Simulation summary

We ran hybrid DFT (HSE06) on a regular Si-Si bond near the SiO₂/Si(001) interface (model 2) (1.9 Å into the Si from interface 1, at a site bonded to 2 O + 2 Si) (remark: one site in one model; one charge is only metastable; this method missed its lab check; includes rebonding) and found that its vertical level above valence band of Si (charge +1 to 0) is 0.62 eV, its relaxation energy after the vertical transition (charge +1 to 0) is 1.96 eV and its mass-weighted displacement ΔQ between the charge states (+1/0) is 13.5 amu^½ Å.